At the DFT (r2SCAN) level, In2AgLa (Cmcm) shows a g(EF) of 0.52 per eV per atom.
At the DFT (r2SCAN) level, Al5AgLa (P4/mmm) shows a g(EF) of 0.35 per eV per atom.
At the DFT (r2SCAN) level, CuPd3Sc2 (P-3m1) shows a g(EF) of 0.59 per eV per atom.
At the DFT (r2SCAN) level, Rh9FeCr2 (P4/mmm) shows a g(EF) of 0.85 per eV per atom.